compound; symmetry; functional; result
orthorhombic Ti2TaMn3Ge3; Amm2, #38; DFT-PBEsol; V/N 14 Å3/atom
ZrRuP2; Pbcm; r2SCAN+rVV10; formation energy per atom -1.0 eV per atom